{"compound": "α-aluminium oxide", "space_group": "R-3c, rhombohedral", "system": "zinc-hydrogen pair (Zn_Al–H_i), global-minimum configuration found for each charge state", "method": "DD-r2SCAN", "remark": "not checked against measurements", "V_rel (q = +2, E_F = VBM) [Å^3]": 10.9, "defect relaxation volume in charge state +2 at E_F = E_CBM [Å^3]": 27.0}
{"compound": "β-gallia", "space_group": "C2/m, monoclinic", "system": "iron-zinc pair (Fe_Ga–Zn_Ga), global-minimum configuration found for each charge state", "method": "r²SCAN", "remark": "not checked against measurements", "V_rel (q = -1, E_F = VBM) [Å^3]": 4.8, "defect relaxation volume in charge state -1 at E_F = E_CBM [Å^3]": -2.4}
{"compound": "rhombohedral lanthanum aluminum oxide", "space_group": "R-3c, rhombohedral", "system": "fluorine-nitrogen pair (F_O–N_O), global-minimum configuration found for each charge state", "method": "HSE06", "remark": "rough, as the host's stress is far from linear; not checked against measurements", "V_rel (q = +1, E_F = VBM) [Å^3]": 3.6, "defect relaxation volume in charge state +1 at E_F = E_CBM [Å^3]": 2.1}
{"compound": "zinc blende boron nitride", "system": "beryllium-beryllium pair (Be_B–Be_B), global-minimum configuration found for each charge state", "method": "HSEsol", "remark": "the pair may not be bound; not checked against measurements", "V_rel (q = -2, E_F = VBM) [Å^3]": 5.6, "defect relaxation volume in charge state -2 at E_F = E_CBM [Å^3]": 4.6, "lower bound over defect orientations of the formation energy change per unit tensile biaxial strain in the (001) plane, charge -2, Fermi level at VBM [meV/%]": -232, "upper bound over defect orientations of the formation energy change per unit tensile biaxial strain in the (001) plane, charge -2, Fermi level at VBM [meV/%]": -209, "rate of change of the formation energy with uniaxial-stress tensile strain along [110], q = -2, Fermi energy at the valence band edge, lowest value over orientations [meV/%]": -118, "max ∂E_form/∂ε for [110] uniaxial stress, tension positive, maximum taken over orientations, charge state q = -2, ε_F = VBM [meV/%]": -99}
{"compound": "4H-carborundum", "space_group": "P6_3mc, hexagonal", "system": "vacancy-hydrogen pair (V_Si–H_i), global-minimum configuration found for each charge state", "method": "HSE06", "remark": "not checked against measurements", "defect relaxation volume for q = 0 [Å^3]": 4.0, "slope of the defect formation energy versus biaxial strain in the (001) plane (tensile positive) for charge state 0 [meV/%]": -87, "dE_f/dε for uniaxial stress ∥ [100] (ε > 0 in tension, q = 0, min. over orientations) [meV/%]": -50, "dE_f/dε for uniaxial stress ∥ [100] (ε > 0 in tension, q = 0, max. over orientations) [meV/%]": -27}
{"compound": "cubic gallium monoarsenide", "system": "sulfur-vacancy pair (S_As–V_Ga), global-minimum configuration found for each charge state", "method": "DD-r2SCAN", "V_rel (q = -1, E_F = VBM) [Å^3]": -15.2, "defect relaxation volume in charge state -1 at E_F = E_CBM [Å^3]": -33.4, "lower bound over defect orientations of the formation energy change per unit tensile biaxial strain in the (001) plane, charge -1, Fermi level at VBM [meV/%]": 58, "upper bound over defect orientations of the formation energy change per unit tensile biaxial strain in the (001) plane, charge -1, Fermi level at VBM [meV/%]": 93, "rate of change of the formation energy with uniaxial-stress tensile strain along [110], q = -1, Fermi energy at the valence band edge, lowest value over orientations [meV/%]": 16, "max ∂E_form/∂ε for [110] uniaxial stress, tension positive, maximum taken over orientations, charge state q = -1, ε_F = VBM [meV/%]": 75}
{"compound": "zinc-blende GaP", "space_group": "F-43m", "system": "Cd on Ga's site next to O on P's site, in its lowest form at each charge", "method": "DD-r2SCAN", "remark": "not checked against measurements", "defect relaxation volume for q = 0 [Å^3]": -8.6, "slope of the defect formation energy versus biaxial strain in the (001) plane (tensile positive) for charge state 0 [meV/%]": 56, "dE_f/dε for uniaxial stress ∥ [110] (ε > 0 in tension, q = 0, min. over orientations) [meV/%]": 18, "dE_f/dε for uniaxial stress ∥ [110] (ε > 0 in tension, q = 0, max. over orientations) [meV/%]": 36}
{"compound": "zinc blende ZnTe", "system": "germanium on the zinc site (Ge_Zn), global-minimum configuration found for each charge state", "method": "HSE06", "remark": "not checked against measurements", "V_rel (q = +2, E_F = VBM) [Å^3]": 14.8, "defect relaxation volume in charge state +2 at E_F = E_CBM [Å^3]": 49.9, "strain derivative of the defect formation energy, dE_f/dε, for biaxial tension in the (001) plane, q = +2, E_F at the VBM [meV/%]": -41, "strain derivative of the defect formation energy under uniaxial tension along [110], charge state +2, Fermi level at the VBM [meV/%]": -20}
{"compound": "wurtzite ZnO", "space_group": "P63mc", "system": "Cu on Zn's site next to In on Zn's site, in its lowest form at each charge", "method": "HSEsol", "remark": "not checked against measurements", "defect relaxation volume for q = 0 [Å^3]": 7.5, "slope of the defect formation energy versus biaxial strain in the (001) plane (tensile positive) for charge state 0 [meV/%]": -123, "dE_f/dε for uniaxial stress ∥ [100] (ε > 0 in tension, q = 0, min. over orientations) [meV/%]": -45, "dE_f/dε for uniaxial stress ∥ [100] (ε > 0 in tension, q = 0, max. over orientations) [meV/%]": -28}
{"compound": "zinc-blende SiGe", "space_group": "F-43m", "system": "Tc on Si's site, an ordered alloy, in its lowest form at each charge", "method": "HSE06", "remark": "not checked against measurements", "V_rel (q = -1, E_F = VBM) [Å^3]": 1.9, "defect relaxation volume in charge state -1 at E_F = E_CBM [Å^3]": 4.7, "strain derivative of the defect formation energy, dE_f/dε, for biaxial tension in the (001) plane, q = -1, E_F at the VBM [meV/%]": -13, "strain derivative of the defect formation energy under uniaxial tension along [110], charge state -1, Fermi level at the VBM [meV/%]": -6}
{"compound": "MgO", "space_group": "Fm-3m", "system": "B on Mg's site next to Na on Mg's site, in its lowest form at each charge", "method": "HSE06", "remark": "not checked against measurements", "defect relaxation volume for q = 0 [Å^3]": 6.6, "min. slope of formation energy vs. (001) biaxial tensile strain across orientational variants of the defect, charge 0 [meV/%]": -100, "maximum dE_f/dε over defect orientations for biaxial tensile strain in the (001) plane, charge state 0 [meV/%]": -80, "dE_f/dε for uniaxial stress ∥ [110] (ε > 0 in tension, q = 0, min. over orientations) [meV/%]": -76, "dE_f/dε for uniaxial stress ∥ [110] (ε > 0 in tension, q = 0, max. over orientations) [meV/%]": 0}
{"compound": "zinc blende aluminium arsenide", "system": "beryllium-beryllium pair (Be_Al–Be_Al), global-minimum configuration found for each charge state", "method": "DD-r2SCAN", "remark": "not checked against measurements", "V_rel (q = -1, E_F = VBM) [Å^3]": -18.9, "defect relaxation volume in charge state -1 at E_F = E_CBM [Å^3]": -16.0, "lower bound over defect orientations of the formation energy change per unit tensile biaxial strain in the (001) plane, charge -1, Fermi level at VBM [meV/%]": 90, "upper bound over defect orientations of the formation energy change per unit tensile biaxial strain in the (001) plane, charge -1, Fermi level at VBM [meV/%]": 109, "rate of change of the formation energy with uniaxial-stress tensile strain along [110], q = -1, Fermi energy at the valence band edge, lowest value over orientations [meV/%]": 33, "max ∂E_form/∂ε for [110] uniaxial stress, tension positive, maximum taken over orientations, charge state q = -1, ε_F = VBM [meV/%]": 72}
{"compound": "molybdenum hemicarbide", "space_group": "Pbcn, orthorhombic", "system": "one Cl atom captured by the C monovacancy, Cl at a site neighboring 6 Mo", "method": "r²SCAN", "remark": "rough, from a coarse k-mesh", "relaxation volume ΔV_rel [Å^3]": 11.0}
{"compound": "tantalum diboride", "space_group": "P6/mmm, hexagonal", "system": "one C atom captured by the Ta monovacancy, 3 B neighboring C, with off-lattice displacement of host B", "method": "r²SCAN", "remark": "the real crystal is probably full of vacancies, unlike this ideal one; rough, from a coarse k-mesh", "relaxation volume ΔV_rel [Å^3]": 1.6}
{"compound": "hafnium zirconate", "space_group": "Pc, monoclinic", "system": "fluorine-lanthanum pair (F_O–La_Zr), ordered alloy, ground-state structure in each charge state", "method": "HSE06", "remark": "not checked against measurements", "defect relaxation volume for q = 0 [Å^3]": 13.5, "slope of the defect formation energy versus biaxial strain in the (001) plane (tensile positive) for charge state 0 [meV/%]": -246, "strain coefficient of the formation energy for uniaxial stress along [100], tension positive, charge state q = 0 [meV/%]": -74}
{"compound": "sinoite (disilicon dinitride oxide)", "system": "bismuth on the silicon site (Bi_Si), global-minimum configuration found for each charge state", "method": "r²SCAN", "remark": "not checked against measurements", "V_rel (q = +1, E_F = VBM) [Å^3]": 9.0, "defect relaxation volume in charge state +1 at E_F = E_CBM [Å^3]": 19.7, "strain derivative of the defect formation energy, dE_f/dε, for biaxial tension in the (001) plane, q = +1, E_F at the VBM [meV/%]": -131, "strain derivative of the defect formation energy under uniaxial tension along [100], charge state +1, Fermi level at the VBM [meV/%]": -63}
{"compound": "beta-Si3N4", "space_group": "P63/m", "system": "C on Si's site next to Ge on Si's site, in its lowest form at each charge", "method": "DD-r2SCAN", "remark": "not checked against measurements", "V_rel (q = -2, E_F = VBM) [Å^3]": 2.4, "defect relaxation volume in charge state -2 at E_F = E_CBM [Å^3]": -2.1, "strain derivative of the defect formation energy, dE_f/dε, for biaxial tension in the (001) plane, q = -2, E_F at the VBM [meV/%]": 29, "rate of change of the formation energy with uniaxial-stress tensile strain along [100], q = -2, Fermi energy at the valence band edge, lowest value over orientations [meV/%]": -10, "max ∂E_form/∂ε for [100] uniaxial stress, tension positive, maximum taken over orientations, charge state q = -2, ε_F = VBM [meV/%]": 41}
{"compound": "cubic yttrium(III) oxide", "system": "zinc-vacancy pair (Zn_Y–V_Y), most stable configuration on the diffusion path", "method": "PBEsol", "remark": "the pair may not be bound; a rival form or path lies close; not checked against measurements", "V_rel (q = -4, E_F = VBM) [Å^3]": 12.5, "defect relaxation volume in charge state -4 at E_F = E_CBM [Å^3]": -3.9}
{"compound": "hexagonal lanthanum(III) oxide", "system": "zirconium-vacancy pair (Zr_La–V_La), global-minimum configuration found for each charge state", "method": "r²SCAN", "remark": "not checked against measurements", "V_rel (q = -2, E_F = VBM) [Å^3]": 0.5, "defect relaxation volume in charge state -2 at E_F = E_CBM [Å^3]": -0.1, "strain derivative of the defect formation energy, dE_f/dε, for biaxial tension in the (001) plane, q = -2, E_F at the VBM [meV/%]": -77, "rate of change of the formation energy with uniaxial-stress tensile strain along [100], q = -2, Fermi energy at the valence band edge, lowest value over orientations [meV/%]": -21, "max ∂E_form/∂ε for [100] uniaxial stress, tension positive, maximum taken over orientations, charge state q = -2, ε_F = VBM [meV/%]": -4}
{"compound": "cubic scandium(III) oxide", "space_group": "Ia-3, cubic", "system": "argon interstitial (Ar_i), most stable configuration on the diffusion path", "method": "PBEsol", "remark": "not checked against measurements", "defect relaxation volume for q = 0 [Å^3]": 19.2}
{"compound": "rutile SnO2", "space_group": "P42/mnm", "system": "Al on Sn's site next to In on Sn's site, in its lowest form at each charge", "method": "r²SCAN", "remark": "not checked against measurements", "V_rel (q = -1, E_F = VBM) [Å^3]": -3.3, "defect relaxation volume in charge state -1 at E_F = E_CBM [Å^3]": -11.8}
{"compound": "zinc blende cadmium(II) telluride", "system": "arsenic-vacancy pair (As_Te–V_Cd), global-minimum configuration found for each charge state", "method": "r²SCAN", "remark": "not checked against measurements", "V_rel (q = -2, E_F = VBM) [Å^3]": -34.2, "defect relaxation volume in charge state -2 at E_F = E_CBM [Å^3]": -59.8, "strain derivative of the defect formation energy, dE_f/dε, for biaxial tension in the (001) plane, q = -2, E_F at the VBM [meV/%]": 56, "rate of change of the formation energy with uniaxial-stress tensile strain along [110], q = -2, Fermi energy at the valence band edge, lowest value over orientations [meV/%]": 23, "max ∂E_form/∂ε for [110] uniaxial stress, tension positive, maximum taken over orientations, charge state q = -2, ε_F = VBM [meV/%]": 34}
{"compound": "wurtzite GaN", "space_group": "P63mc", "system": "S on N's site next to a vacancy of Ga, in its lowest form at each charge", "method": "r²SCAN", "remark": "the spin is unsure; not checked against measurements", "V_rel (q = +1, E_F = VBM) [Å^3]": 9.9, "defect relaxation volume in charge state +1 at E_F = E_CBM [Å^3]": 15.6, "strain derivative of the defect formation energy, dE_f/dε, for biaxial tension in the (001) plane, q = +1, E_F at the VBM [meV/%]": -281, "strain derivative of the defect formation energy under uniaxial tension along [100], charge state +1, Fermi level at the VBM [meV/%]": -95}
{"compound": "zinc blende indium monophosphide", "space_group": "F-43m, cubic", "system": "ruthenium on the indium site (Ru_In), global-minimum configuration found for each charge state", "method": "DD-r2SCAN", "remark": "the spin is unsure", "V_rel (q = -1, E_F = VBM) [Å^3]": -15.4, "defect relaxation volume in charge state -1 at E_F = E_CBM [Å^3]": -29.5, "strain derivative of the defect formation energy, dE_f/dε, for biaxial tension in the (001) plane, q = -1, E_F at the VBM [meV/%]": 62, "rate of change of the formation energy with uniaxial-stress tensile strain along [110], q = -1, Fermi energy at the valence band edge, lowest value over orientations [meV/%]": 11, "max ∂E_form/∂ε for [110] uniaxial stress, tension positive, maximum taken over orientations, charge state q = -1, ε_F = VBM [meV/%]": 51}